Calculated properties

CsCl-type CsBr by an optimally tuned hybrid (PBE-based) -> optimally tuned α_SR 47.6 %, second central moment of the Wannier function used in the tuning procedure 2.42 Å²
B1 AgBr by an optimally tuned hybrid (PBE-based) -> optimally tuned α_SR 36.6 %, second central moment of the Wannier function used in the tuning procedure 1.90 Å²